DFT results

| compound | symmetry | functional | magnetic moment per atom [Bohr magnetons per atom] |
|---|---|---|---|
| Y-Ni-Pd compound Y$_{12}$Ni$_{5}$Pd$_{2}$ | Imm2, orthorhombic | r²SCAN | 0.18 |
| mercury ruthenium oxide HgRu$_{2}$O$_{6}$ | P$\bar{3}$1m, trigonal | r²SCAN | 0.00 |
| gallium rhodium iodide GaRhI$_{6}$ | Fdd2, orthorhombic | r²SCAN | 0.00 |
| cesium tin chloride CsSn$_{2}$Cl$_{5}$ | I4/mcm, tetragonal | PBE | 0.00 |
| PS$_{2}$Sb | C2/c, monoclinic | r2SCAN+D4 | 0.00 |
| Ti2TaGeB4 | P3m1 | r²SCAN | 0.00 |
| SrAs3 | C2/m | PBE | 0.00 |
| lithium manganese oxide LiMnO$_{2}$ | I$\bar{4}$2d, tetragonal | r²SCAN | 0.00 |